Computed values

1. orthorhombic iron cobalt nickel boride Fe2CoNiB4 in Pmc2_1, #26, superlattice, 2/2 stacking: GGA-PBEsol ΔEf -0.44 eV atom⁻¹
2. GaNiZn2Sb2 in P-4m2, 2 + 2 superlattice: DFT-LDA (remark: doubtful: it includes the strain energy of another functional's geometry) ΔEf 0.01 eV atom⁻¹
3. cubic intermetallic VFe2Al in Fm-3m, #225: r2SCAN meta-GGA (remark: doubtful: it includes the strain energy of another functional's geometry) ΔEf -0.28 eV atom⁻¹
4. orthorhombic tungsten boride WB4 in Immm, #71: GGA-PBEsol ΔEf -0.16 eV atom⁻¹
5. tetragonal lanthanum platinum silicide LaPtSi in I4_1md, #109: r2SCAN meta-GGA ΔEf -1.26 eV atom⁻¹
6. tetragonal manganese aluminum silicide MnAlSi in P4/nmm, #129: rSCAN (remark: doubtful: it includes the strain energy of another functional's geometry) ΔEf -0.30 eV atom⁻¹
7. monoclinic Zn3SSeTe in Cm, #8: revPBE (remark: doubtful: it includes the strain energy of another functional's geometry) ΔEf -0.62 eV atom⁻¹
8. zinc-blende SiGe in F-43m, #216: DFT-LDA (remark: doubtful: it includes the strain energy of another functional's geometry) ΔEf 0.03 eV atom⁻¹
9. hexagonal dysprosium iridium boride DyIr3B2 in P6/mmm, #191: PET-OMat-S (machine-learned potential) ΔEf -0.69 eV atom⁻¹
10. SnGeSeTe in P4mm: DFT-LDA (remark: doubtful: it includes the strain energy of another functional's geometry) ΔEf -0.23 eV atom⁻¹
11. monoclinic Ta2Nb2Si3Ge in Pm, #6: MACE-MPA-0 (machine-learned potential) (remark: doubtful: it relaxed to a cell whose proportions differ from the given one's by over 8%) ΔEf -0.34 eV atom⁻¹
12. orthorhombic Cd2Sn2SSe2Te in Pmm2, #25, superlattice, 2/2 stacking: LAK (remark: doubtful: it includes the strain energy of another functional's geometry) ΔEf -0.39 eV atom⁻¹
13. AgCuNiSn in Pm, 2 + 2 superlattice: DFT-LDA (remark: doubtful: it includes the strain energy of another functional's geometry) ΔEf 0.01 eV atom⁻¹
14. trigonal ScAlB2N4 in P3m1, #156, superlattice, 3/3 stacking: GGA-PBE (remark: doubtful: it includes the strain energy of another functional's geometry) ΔEf -0.98 eV atom⁻¹
15. monoclinic Fe2TeSeS2 in Pm, #6, superlattice, 1/1 stacking: MACE-MPA-0 (machine-learned potential) ΔEf -0.30 eV atom⁻¹
16. trigonal HfZrSn2S4Se4 in P3m1, #156, superlattice, 2/2 stacking: DFT-LDA (remark: doubtful: it includes the strain energy of another functional's geometry) ΔEf -1.07 eV atom⁻¹
17. YNbO4 in I-4m2: GGA-PBEsol (remark: doubtful: it includes the strain energy of another functional's geometry) ΔEf -3.11 eV atom⁻¹
18. trigonal cadmium magnesium zinc selenide CdMgZn2Se4 in P3m1, #156: PET-OMat-S+D3(BJ) (machine-learned potential) ΔEf -0.75 eV atom⁻¹
19. orthorhombic platinum palladium germanide PtPdGe2 in Pmn2_1, #31: r2SCAN+rVV10 (remark: doubtful: it includes the strain energy of another functional's geometry) ΔEf -0.48 eV atom⁻¹
20. trigonal mercury magnesium zinc sulfide Hg2MgZnS4 in P3m1, #156, superlattice, 2/2 stacking: PET-OMat-S (machine-learned potential) ΔEf -0.59 eV atom⁻¹
21. monoclinic intermetallic Sc2Ta2AuAg in Cm, #8: GGA-PBEsol (remark: doubtful: it includes the strain energy of another functional's geometry) ΔEf -0.08 eV atom⁻¹
22. monoclinic lanthanum lutetium tantalum oxide LaLuTa2O8 in C2, #5, superlattice, 1/1 stacking: GGA-PBE ΔEf -3.26 eV atom⁻¹
23. trigonal intermetallic FeCoPd in P3m1, #156: PET-OMat-S (machine-learned potential) ΔEf 0.07 eV atom⁻¹
24. hexagonal niobium aluminum gallium carbide Nb4AlGaC2 in P-6m2, #187, superlattice, 3/3 stacking: PET-OMat-S (machine-learned potential) ΔEf -0.54 eV atom⁻¹